DFT results

## LiTaRuSi [F-43m]
r2SCAN meta-GGA results
bulk modulus K: 199 GPa

## SrZnF4 [Cmcm]
PET-MAD-S 1.6 (machine-learned potential) results
bulk modulus K: 59 GPa

## YNbIr2Sb2 [Pmn21]
HSE06 hybrid DFT results
cell length a: 4.476 Å
unit cell dimension b: 8.969 Å
lattice constant c: 6.326 Å
crystallographic density D_x: 10.59 g/cm3
average nearest-neighbor distance: 2.626 Å

## Y3Ru2Zn4 [C2/m], biaxially strained by +3% in the (001) plane
r2SCAN meta-GGA results
electronic density of states near the Fermi level (within about 0.2 eV): 0.622 states/eV per atom
ΔE vs. the undeformed cell: 12.67 meV per atom
⟨σ_∥⟩ (tension positive): 3.465 GPa

## Pt2Ni2GeSi [P4mm]
DFT (PBEsol) results
mean atomic volume: 13.0 Å³ per atom

## SnSi5N8 [Pm]
HSE06 hybrid DFT results
shortest Sn nearest-neighbour distance: 1.925 Å
longest center-to-vertex distance in the Sn coordination polyhedron: 1.994 Å

## Pt4Au3Sn [I4/mmm]
r2SCAN+rVV10 results
electronic density of states near the Fermi level (within about 0.2 eV): 0.353 states/eV per atom

## O3-NaScO2 [R-3m], +2.25% shear strain between [0001] and [1-100]
DD-RSH-CAM results
calculated band gap: 7.62 eV

## Zr3Pd4As4 [I-42m]
HSE06 hybrid DFT results
calculated lowest direct bandgap: 1.216 eV

## MgCdZn2O4 [R3m], biaxially strained by +1% in the (11-20) plane
DFT (PBEsol) results
electron effective mass m*: 0.12 m_e

## Rh2Pt3Cu2 [R3m], P = 4 GPa
rMS-RPBEl results
electronic density of states near the Fermi level (within about 0.2 eV): 1.200 states/eV per atom

## SnGe4C [Cm], -1.5% uniaxial deformation along [001], cell otherwise fixed
LAK results
electronic density of states near the Fermi level (within about 0.2 eV): 0.081 states/eV per atom